DFT results

compound & space group & method & r²SCAN energy gap without spin-orbit interaction [eV] \\
\hline
LaO(NO3) & Pcca & r²SCAN & 3.35 \\
SnRb$_2$Br$_3$Cl & Immm & r²SCAN & 1.27 \\
FrYC$_2$O$_6$ & C2/c & r²SCAN & 4.75 \\
GaInZnTe$_4$ & I-4 & r²SCAN & 1.50 \\
BaSrAg2Se2F2 & P4mm, #99 & r²SCAN & 1.62 \\
C$_{15}$H$_{14}$N$_4$O$_6$ & P-1 & r²SCAN & 1.52 \\
NOCl & P21/c & r²SCAN & 1.83 \\
cubic ruthenium tetraoxide & - & r²SCAN & 2.64 \\